Computed values

Sc3Nb2InB8Sb [No. 156] was studied in DFT (r2SCAN), where its crystallographic density Dx equals 5.81 g/cc, its signed distance to the hull of all other phases (positive above) equals 129 meV per atom, its cohesive energy (E_coh) equals 6.09 eV/atom and its DOS at EF equals 0.28 per eV per atom.
Mg2Mo3O8 [No. 186] was studied in r2SCAN+rVV10, where its crystallographic density Dx equals 5.47 g/cc, its signed distance to the hull of all other phases (positive above) equals -50 meV per atom and its cohesive energy (E_coh) equals 5.89 eV/atom.
Within DFT (PBEsol), Y2Pd4AlSn [No. 123] is found to have a crystallographic density Dx of 8.58 g/cc, a signed distance to the hull of all other phases (positive above) of 87 meV per atom and a DOS at EF of 0.51 per eV per atom.
Within r2SCAN+rVV10, MgCd3Sb8Si2Br16 [No. 164] is found to have a crystallographic density Dx of 4.51 g/cc, a signed distance to the hull of all other phases (positive above) of 36 meV per atom and a cohesive energy (E_coh) of 2.80 eV/atom.
Within DFT (r2SCAN), Y7AmB16 [P6/mmm] is found to have a crystallographic density Dx of 5.88 g/cc, a signed distance to the hull of all other phases (positive above) of 51 meV per atom, a cohesive energy (E_coh) of 6.00 eV/atom and a DOS at EF of 0.33 per eV per atom.
Within DFT (r2SCAN), SrCu9In2 [No. 127] is found to have a crystallographic density Dx of 8.21 g/cc, a signed distance to the hull of all other phases (positive above) of 64 meV per atom, a cohesive energy (E_coh) of 3.56 eV/atom and a DOS at EF of 0.36 per eV per atom.
GdSc14TiO24 [No. 1] was studied in DFT (r2SCAN), where its crystallographic density Dx equals 4.20 g/cc, its signed distance to the hull of all other phases (positive above) equals 26 meV per atom and its cohesive energy (E_coh) equals 7.12 eV/atom.
Ba4Sb6O19 [Pn-3] was studied in DFT (r2SCAN), where its crystallographic density Dx equals 5.89 g/cc, its signed distance to the hull of all other phases (positive above) equals 53 meV per atom and its cohesive energy (E_coh) equals 4.76 eV/atom.
CdIn4As4Te [No. 82] was studied in r2SCAN+rVV10, where its crystallographic density Dx equals 5.64 g/cc, its signed distance to the hull of all other phases (positive above) equals 45 meV per atom and its cohesive energy (E_coh) equals 3.01 eV/atom.
CsBa5Ti17NbSb24 [No. 42] was studied in r2SCAN+rVV10, where its crystallographic density Dx equals 6.49 g/cc, its signed distance to the hull of all other phases (positive above) equals 1 meV per atom, its cohesive energy (E_coh) equals 4.27 eV/atom and its DOS at EF equals 0.35 per eV per atom.
Tc6CoIr3 [No. 11] was studied in DFT (r2SCAN), where its crystallographic density Dx equals 14.77 g/cc, its cohesive energy (E_coh) equals 6.58 eV/atom and its DOS at EF equals 0.605 per eV per atom.
Na2LuBiTe4 [R-3m] was studied in r2SCAN+rVV10, where its crystallographic density Dx equals 6.27 g/cc, its signed distance to the hull of all other phases (positive above) equals 3 meV per atom and its cohesive energy (E_coh) equals 3.49 eV/atom.